Calculated properties

Li<sub>2</sub>Ca<sub>2</sub>(CO<sub>3</sub>)<sub>3</sub> [R3] was studied in DFT (PBEsol), where its strongest infrared line equals 1406 cm⁻¹, its strength of the strongest infrared line equals 6802 km/mol per formula unit, its strength per volume of all the infrared lines equals 63.54 km/mol per Å³, its share of the strongest infrared line in the strength of all equals 60 % and its highest vibration at Γ, without the longitudinal shift equals 1430 cm⁻¹.
NaLiUO<sub>4</sub> [Pnma] was studied in r2SCAN meta-GGA (remark: with a line 99% as strong at 373 cm⁻¹), where its strongest infrared line equals 417 cm⁻¹.